Calculations on rhombohedral Bi2Se3(0001) on a cubic ZrO2(111) substrate with r²SCAN+rVV10 with HSE06 band edges yield a hole barrier from Bi2Se3 into ZrO2 of 1.96 eV.
With r²SCAN+rVV10 with HSE06 band edges, we obtain for α-Cr2O3(10-11) on an orthorhombic Al4CO4(110) substrate a hole barrier from Cr2O3 into Al4CO4 of -1.19 eV and an electron barrier from Al4CO4 into Cr2O3 of -1.85 eV.